Simulation summary

Calculations on Au in an interstitial position in 4H-CSi with DD-RSH-CAM (remark: the guest may have taken a host atom's site) yield a nearest-neighbour distance d_NN of Au (neighbour: C), charge +3 of 2.08 Å and a nearest-neighbour distance d_NN of Au (neighbour: C), charge +2 of 2.06 Å.